Computed values

optPBE-vdW predicts that YbPd2Si(010) surface (#62) (10.3 Å film) (remark: doubtful: it includes the strain energy of another functional's geometry) has a surface energy σ of 1.43 J m-2.
r²SCAN gives the (100) surface of K2NiF4-type Ca2SiO4 (I4/mmm) (8.9 Å film) a surface energy σ of 1.37 J m-2.
r²SCAN gives CoPdNi2(11-20) surface (#156) (5.1 Å film) a surface energy σ of 1.97 J m-2.
r²SCAN predicts that the (10-10) surface of Y6AlSb2 (P-62m) (14.1 Å film) has a surface energy σ of 0.87 J m-2.
r²SCAN gives CdZn2STe2(010) surface (#44) (12.8 Å film) a surface energy σ of 0.35 J m-2.
SevenNet-l3i5 (machine-learned potential) predicts that Ti2Cr2C3N(11-20) surface (#166) (5.9 Å film) has a surface energy σ of 2.28 J m-2.
r²SCAN predicts that RhNi4(100) surface (#87) (8.4 Å film) has a surface energy σ of 2.57 J m-2.
PET-OMAD-S (machine-learned potential) predicts that PtPd(11-20) surface (#187) (12.2 Å film) has a surface energy σ of 1.93 J m-2.
vdW-DF-cx gives the (100) surface of Hg3STe2 (Imm2) (8.9 Å film) (remark: doubtful: it includes the strain energy of another functional's geometry) a surface energy σ of 0.25 J m-2.
GGA-PBEsol gives Sc2CrH6(111) surface (#225) (3.7 Å film) a surface energy σ of 1.08 J m-2.
r²SCAN gives Y3PdAl5(10-10) surface (#189) (18.1 Å film) a surface energy σ of 1.50 J m-2.
HSE predicts that the (100) surface of Mn2AlSi (I4/mmm) (5.6 Å film) (remark: doubtful: it includes the strain energy of another functional's geometry) has a surface energy σ of 0.86 J m-2.
PBEsol+D3(BJ) predicts that Cu2InAlTe4(100) surface (#82) (9.1 Å film) (remark: doubtful: it includes the strain energy of another functional's geometry) has a surface energy σ of 0.90 J m-2.
SG4 gives CaMgIn(10-10) surface (#189) (13.8 Å film) (remark: doubtful: it includes the strain energy of another functional's geometry) a surface energy σ of 0.93 J m-2.
r2SCAN+D3(BJ) gives Sc6Sb3AsSe2(010) surface (#12) (17.7 Å film) a surface energy σ of 1.18 J m-2.
HSE gives the (100) surface of In5PAs3Sb (Imm2) (8.7 Å film) (remark: doubtful: it includes the strain energy of another functional's geometry) a surface energy σ of 0.50 J m-2.